According to r²SCAN on HSE06 geometries, the complex formed by antisite arsenic on the gallium sublattice and antisite gallium on the arsenic sublattice in gallium arsenide (charge -1, spin 1/2, about C3v symmetry, nucleus: As with 4 Ga at 2.45 to 2.46 Å, 3.93 Å from the atom with the most spin, mean of 6 alike) (remark: this charge is never the stable one; rough, as it's sensitive to the k-mesh) has a quadrupole coupling constant e²qQ/h of ⁷⁵As of 5.92 MHz.